DFT results

rev-vdW-DF2//r²SCAN+rVV10 run on amorphous Al₂O₃ with 7.2 OH per 100 Å² of surface, full inhibitor layer of CF3COOH (bound by CF3COOH + OH* → C2O2F3* + H2O), supercell area 1.11 nm², surface density 3.6 molecules per nm² (remark: r2SCAN+rVV10 missed its lab check on layers' densities and losses; one patch of a glass that a learned potential made; the slab has a lower form) finished: reaction energy per molecule, averaged over the layer = -0.54 eV, reaction energy for re-adsorption of the most weakly bound molecule = -0.17 eV
HSE06-D3(BJ)//r²SCAN+rVV10 run on amorphous SiO₂ with 4.1 OH per 100 Å² of surface, full inhibitor layer of benzaldehyde (bound by benzaldehyde + H* → C7H7O*), supercell area 1.45 nm², surface density 3.4 molecules per nm² (remark: r2SCAN+rVV10 missed its lab check on layers' densities and losses; one patch of a glass that a learned potential made; the slab has a lower form; this layer may not form) finished: reaction energy per molecule, averaged over the layer = -0.68 eV, reaction energy for re-adsorption of the most weakly bound molecule = -0.58 eV
optB88-vdW//r²SCAN+rVV10 run on bare W(110), full inhibitor layer of trimethoxy(phenyl)silane (bound by SiPh(OMe)3 → SiC9H13O3* + ½ H2), 1.48 nm² cell, 1.3 molecules per nm² (remark: r2SCAN+rVV10 missed its lab check on layers' densities and losses; a molecule has in effect broken) finished: reaction energy per molecule, averaged over the layer = -2.67 eV, reaction energy for re-adsorption of the most weakly bound molecule = -2.18 eV
rev-vdW-DF2//r²SCAN+rVV10 run on amorphous HfO₂ with 6.7 OH per 100 Å² of surface, full inhibitor layer of CF3COOH (bound by CF3COOH + OH* → C2O2F3* + H2O), supercell area 1.19 nm², surface density 4.2 molecules per nm² (remark: r2SCAN+rVV10 missed its lab check on layers' densities and losses; one patch of a glass that a learned potential made) finished: reaction energy per molecule, averaged over the layer = -0.53 eV, reaction energy for re-adsorption of the most weakly bound molecule = -0.02 eV
r²SCAN+rVV10 run on amorphous Si₃N₄ film surface with NH₂ and NH site densities of 4.3 and 4.3 nm⁻², respectively, full inhibitor layer of phenol (bound by phenol → C6H5O* + H*, opening a bond of the surface), supercell area 1.16 nm², surface density 1.7 molecules per nm² (remark: this method missed its lab check on layers' densities and losses; one patch of a glass that a learned potential made; sensitive to the site; the slab has a lower form) finished: reaction energy per molecule, averaged over the layer = -1.85 eV, reaction energy for re-adsorption of the most weakly bound molecule = -1.81 eV
r²SCAN+rVV10 run on bare Cu(111), full inhibitor layer of (dimethylamino)trimethylsilane (bound by SiMe3(NMe2) → SiC5H14N* + ½ H2), 1.48 nm² cell, 2.7 molecules per nm² (remark: this method missed its lab check on layers' densities and losses; the full layer is unfavourable at 200 °C and 100 Pa; the full layer's count is a toss-up; this layer may not form) finished: reaction energy per molecule, averaged over the layer = 0.07 eV, reaction energy for re-adsorption of the most weakly bound molecule = 0.25 eV
r²SCAN+rVV10 run on clean (110) surface of molybdenum, full inhibitor layer of (dimethylamino)trimethylsilane (bound by SiMe3(NMe2) → SiC5H14N* + ½ H2), supercell area 1.54 nm², surface density 2.0 molecules per nm² (remark: this method missed its lab check on layers' densities and losses) finished: reaction energy per molecule, averaged over the layer = -1.41 eV, reaction energy for re-adsorption of the most weakly bound molecule = -1.22 eV
optB88-vdW//r²SCAN+rVV10 run on clean (0001) surface of ruthenium, full inhibitor layer of 1,3-diisopropylimidazol-2-ylidene (bound by IiPr → C9H15N2* + ½ H2), supercell area 1.57 nm², surface density 1.9 molecules per nm² (remark: r2SCAN+rVV10 missed its lab check on layers' densities and losses) finished: reaction energy per molecule, averaged over the layer = -1.79 eV, reaction energy for re-adsorption of the most weakly bound molecule = -1.10 eV
RPBE//r²SCAN+rVV10 run on clean (0001) surface of cobalt, full inhibitor layer of ethanol (bound by EtOH → C2H5O* + ½ H2), supercell area 1.47 nm², surface density 5.4 molecules per nm² (remark: r2SCAN+rVV10 missed its lab check on layers' densities and losses) finished: reaction energy per molecule, averaged over the layer = 0.30 eV, reaction energy for re-adsorption of the most weakly bound molecule = 0.83 eV
optB88-vdW//r²SCAN+rVV10 run on Si(100)-(2×1), with one H on each dimer atom, full inhibitor layer of acetylacetone (enol) (bound by Hacac + H* → C5H7O2* + H2), 1.18 nm² cell, 3.4 molecules per nm² (remark: r2SCAN+rVV10 missed its lab check on layers' densities and losses; this layer may not form) finished: reaction energy per molecule, averaged over the layer = -0.55 eV, reaction energy for re-adsorption of the most weakly bound molecule = -0.46 eV
rev-vdW-DF2//r²SCAN+rVV10 run on TiN(100) (clean surface), full inhibitor layer of ethanethiol (bound by EtSH → C2H5S* + ½ H2), supercell area 1.78 nm², surface density 5.0 molecules per nm² (remark: r2SCAN+rVV10 missed its lab check on layers' densities and losses) finished: reaction energy per molecule, averaged over the layer = -1.16 eV, reaction energy for re-adsorption of the most weakly bound molecule = -1.04 eV
optB88-vdW//r²SCAN+rVV10 run on a-WO₃ with 4.1 OH/nm² (W native oxide model), full inhibitor layer of 3-hexyne (bound by hexyne + H* → C6H11*), supercell area 1.46 nm², surface density 2.7 molecules per nm² (remark: r2SCAN+rVV10 missed its lab check on layers' densities and losses; one patch of a glass that a learned potential made) finished: reaction energy per molecule, averaged over the layer = -1.79 eV, reaction energy for re-adsorption of the most weakly bound molecule = -1.51 eV
r²SCAN+rVV10 run on amorphous TiO₂ with 4.1 OH per 100 Å² of surface, full inhibitor layer of acetylacetone (enol) (bound by Hacac + OH* → C5H7O2* + H2O), supercell area 1.46 nm², surface density 2.0 molecules per nm² (remark: this method missed its lab check on layers' densities and losses; one patch of a glass that a learned potential made; sensitive to the site) finished: reaction energy per molecule, averaged over the layer = -0.60 eV, reaction energy for re-adsorption of the most weakly bound molecule = -0.08 eV
rev-vdW-DF2//r²SCAN+rVV10 run on hydroxylated m-ZrO₂(1̄11), bridging OH coverage 4.5 nm⁻², full inhibitor layer of trimethoxy(propyl)silane (bound by Si(nPr)(OMe)3 + H* → SiC5H13O2* + CH4O), supercell area 1.33 nm², surface density 2.3 molecules per nm² (remark: r2SCAN+rVV10 missed its lab check on layers' densities and losses; sensitive to the site) finished: reaction energy per molecule, averaged over the layer = -1.55 eV, reaction energy for re-adsorption of the most weakly bound molecule = -1.65 eV
r²SCAN+rVV10 run on clean (111) surface of platinum, full inhibitor layer of 3-hexyne (bound by hexyne → C6H9* + ½ H2), supercell area 1.67 nm², surface density 3.0 molecules per nm² (remark: this method missed its lab check on layers' densities and losses) finished: reaction energy per molecule, averaged over the layer = -2.34 eV, reaction energy for re-adsorption of the most weakly bound molecule = -1.35 eV
rev-vdW-DF2//r²SCAN+rVV10 run on bare Si-Co-Si-terminated CoSi₂(111) surface, full inhibitor layer of (dimethylamino)trimethylsilane (bound by SiMe3(NMe2) → SiC5H14N* + H*), supercell area 1.10 nm², surface density 2.7 molecules per nm² (remark: r2SCAN+rVV10 missed its lab check on layers' densities and losses) finished: reaction energy per molecule, averaged over the layer = -0.69 eV, reaction energy for re-adsorption of the most weakly bound molecule = -0.52 eV